InGa5P4As2 (C222, No. 21), neutral Ga self-interstitial, 24-atom supercell
functional: r2SCAN+D3(BJ)
computed E_LUMO − E_HOMO: 0.000 eV

tetragonal TlS(101) (I4/mcm, No. 140), thickness t = 7.7 Å
functional: r²SCAN
surface energy γ: 0.40 J m⁻²

Fe4Ni3 (R3m), (11-20) surface, 3.7 Å film
functional: EAM (force field)
surface energy γ: 1.85 J m⁻²

vacancy-ordered double perovskite Cs2TeCl6 (Fm-3m)
functional: optB88-vdW
computed minimum direct band gap: 2.828 eV

Nb4AlGeC2 (P-6m2), neutral Nb-on-Ge antisite, 32-atom cell, from the pure elements
functional: r²SCAN
energy of formation: 1.78 eV

Ba8La (I4/mmm, No. 139)
functional: PBEsol
remark: without LO-TO splitting
ω_max(Γ): 69 1/cm

Ba2YHfO6 (Fm-3m, No. 225), neutral O-site vacancy, 40-atom supercell
functional: r²SCAN
near-Fermi-level density of states (DOS, window half-width ≈ 0.4 eV): 0.618 states/eV per atom

SrIr2Zn (R-3m), Pt substituting for Ir, 1 in 16
functional: PBEsol
substitution energy: -0.80 eV